Compound & Symmetry & System & Method & Remark & Result \\
\hline
4H-carborundum & - & Re dopant on a Si site, quasi-cubic Si site, spin moment 1 μB in charge state +2 and 2 μB in charge state +1 & r2SCAN & one charge would lose its carrier to a band; such values missed their lab check & spectral width of the emission at T = 0 K (e⁻ capture, initial q = +2) 0.39 eV \\
diamond cubic elemental silicon & Fd-3m & substitutional As atom paired with a substitutional C atom, spin state with total moment 1 μB for defect charge 0 and 0 μB for defect charge -1 & HISS & the pair isn't bound at some charges; such values missed their lab check & emission FWHM at 0 K for hole capture in charge state -1 0.18 eV \\
monoclinic hafnium(IV) oxide & P2₁/c & Ru at an interstitial site, total spin moment of 0 μB in the 0 charge state and 1 μB in the -1 charge state, with a metastable structure in the 0 charge state & HSE06 & a lower electronic state was found; one charge is never the lowest (negative U); the host also self-traps holes; such values missed their lab check & emission FWHM at 0 K for hole capture in charge state -1 0.48 eV \\
beta-Si3N4 & P63/m & Si on N's site next to a vacancy of N, on the N site with 3 Si neighbours at a mean 1.74 Å and the N site with 3 Si neighbours at a mean 1.74 Å, net spin 0 μB at charge 0 and 1 μB at charge -1, in a metastable form at charge 0 & HISS & one charge is never the lowest (negative U); such values missed their lab check & spectral width of the emission at T = 0 K (e⁻ capture, initial q = 0) 0.51 eV; emission FWHM at 0 K for hole capture in charge state -1 0.50 eV \\
α-quartz silicon(IV) oxide & P3₂21 & Ga dopant on a Si site paired with H at an interstitial site, total spin moment of 1 μB in the -1 charge state and 0 μB in the -2 charge state, with a metastable structure in the -2 charge state & HISS & it has rearranged away from the named sites; one charge is never the lowest (negative U); the pair isn't bound at some charges; such values missed their lab check & emission FWHM at 0 K for hole capture in charge state -2 0.65 eV \\
alpha-aluminum(III) oxide & - & Br dopant on an O site, total spin moment of 1 μB in the +4 charge state and 2 μB in the +3 charge state, with a metastable structure in the +3 charge state & DD-r2SCAN & it has rearranged away from the named sites; one charge is never the lowest (negative U); the spin is unsure; an unsure charge correction; such values missed their lab check & spectral width of the emission at T = 0 K (e⁻ capture, initial q = +4) 0.80 eV \\
hexagonal gallium mononitride & - & Sb dopant on a N site, spin state with total moment 2 μB for defect charge +2 and 1 μB for defect charge +1 & DD-r2SCAN & the spin is unsure; such values missed their lab check & spectral width of the emission at T = 0 K (e⁻ capture, initial q = +2) 0.38 eV \\
cubic gallium monoarsenide & - & vacant As site, spin state with total moment 0 μB for defect charge +3 and 1 μB for defect charge +2 & DD-r2SCAN & one charge is never the lowest (negative U); such values missed their lab check & spectral width of the emission at T = 0 K (e⁻ capture, initial q = +3) 0.13 eV \\